Calculated properties

SrTiO3(121) slab [Imma, #74], top layer O, then SrTiO | DFT (r2SCAN) | mean of the two principal surface stresses (tension positive): -0.1 N/m